r2SCAN predicts that Rb2GeF2Cl4 (space group C2/m, no. 12) has a formation energy of -2.07 eV atom⁻¹.